DFT results

When Mg2SbN3 (space group C2/c) is calculated with DFT-PBEsol, the bulk modulus is 130 GPa.

When V<sub>2</sub>FeIr<sub>3</sub> (space group Cmmm, #65) is calculated with DFT-r2SCAN (remark: doubtful), the bulk modulus is 261 GPa.

We ran DFT-PBEsol on MgIr<sub>2</sub>Ge<sub>2</sub> (space group Pmmn, #59) and found that its bulk modulus is 153 GPa.

We ran PET-OMAD-S (machine-learned potential) on CdZn<sub>2</sub>SeTe<sub>2</sub> (space group P3m1, #156) and found that its bulk modulus is 48 GPa.